## wurtzite GaN (P63mc), Mn on Ga's site next to interstitial N, charge -1, spin 2, about Cs symmetry, nucleus: Ga with 4 N at 1.85 to 1.94 Å, 3.36 Å from the atom with the most spin, mean of 2 alike
DD-PBE0 on HSE06 geometries results
C_Q(⁶⁹Ga): -15.7 MHz
site spin magnetisation (Voronoi-cell integration): 0.003 electrons